Simulation summary

## AsCs5P4S12 in P4_2/m
r²SCAN+rVV10 results
shear modulus: 8.2 GPa
Young's modulus: 20.6 GPa
Poisson ratio: 0.26
density: 3.18 g/cm³
hydrostatic bulk modulus: 13.7 GPa
universal anisotropy index: 0.51

## BaPtSn2 in Cmcm
r2SCAN results
shear modulus: 21.5 GPa
Young's modulus: 57.4 GPa
Poisson ratio: 0.34
density: 8.58 g/cm³
hydrostatic bulk modulus: 55.8 GPa
universal anisotropy index: 1.8

## BaPd5 in P6/mmm
r2SCAN results
shear modulus: 41.6 GPa
Young's modulus: 111 GPa
Poisson ratio: 0.33
density: 9.58 g/cm³
hydrostatic bulk modulus: 110 GPa
universal anisotropy index: 0.32
measured: density = 9.66 g/cm³ (CaCu5 type, X-ray density, X-ray powder diffraction)

## Li7Nb12O24 in P-1
r2SCAN results
shear modulus: 71.7 GPa
Young's modulus: 180 GPa
Poisson ratio: 0.26
density: 5.49 g/cm³
hydrostatic bulk modulus: 98.6 GPa
universal anisotropy index: 4.4

## Ca2LaPd in Cmcm
r2SCAN results
shear modulus: 13.9 GPa
Young's modulus: 35.6 GPa
Poisson ratio: 0.28
density: 4.15 g/cm³
hydrostatic bulk modulus: 26.3 GPa
universal anisotropy index: 0.50

## C13H12O4 in P21
r²SCAN+rVV10 results
shear modulus: 5.8 GPa
Young's modulus: 15.2 GPa
Poisson ratio: 0.31
density: 1.51 g/cm³
hydrostatic bulk modulus: 12.7 GPa
universal anisotropy index: 1.4

## Al7Hf6 in R-3m
r2SCAN results
shear modulus: 97.2 GPa
Young's modulus: 232 GPa
Poisson ratio: 0.19
density: 8.86 g/cm³
hydrostatic bulk modulus: 125 GPa
universal anisotropy index: 0.03

## O5SiSrTi in C2/c
r2SCAN results
shear modulus: 60.6 GPa
Young's modulus: 159 GPa
Poisson ratio: 0.31
density: 4.15 g/cm³
hydrostatic bulk modulus: 137 GPa
universal anisotropy index: 3.7

## BiGaO3 in R-3
r²SCAN+rVV10 results
shear modulus: 33.4 GPa
Young's modulus: 82.3 GPa
Poisson ratio: 0.23
density: 7.48 g/cm³
hydrostatic bulk modulus: 26.9 GPa
universal anisotropy index: 5.0

## Cr2O7Zn in P2_1
r2SCAN results
shear modulus: 10.3 GPa
Young's modulus: 25.1 GPa
Poisson ratio: 0.22
density: 2.92 g/cm³
hydrostatic bulk modulus: 11.0 GPa
universal anisotropy index: 2.6

## Hg2Nd in P6/mmm
r2SCAN results
shear modulus: 29.6 GPa
Young's modulus: 77.2 GPa
Poisson ratio: 0.30
density: 11.9 g/cm³
hydrostatic bulk modulus: 60.3 GPa
universal anisotropy index: 0.69

## La4Rh3Zn in Pmm2
r2SCAN results
shear modulus: 12.9 GPa
Young's modulus: 36.2 GPa
Poisson ratio: 0.41
density: 7.86 g/cm³
hydrostatic bulk modulus: 65.3 GPa
universal anisotropy index: 1.7